DFT results

Within LDA, trigonal MoWSeTeS2 in P3m1, trigonal (remark: doubtful: it includes the strain energy of another functional's geometry) is found to have a ΔH_mix relative to WMoSeTe3 (P3m1) and WMoSeS3 (P3m1) of 14.78 meV per atom.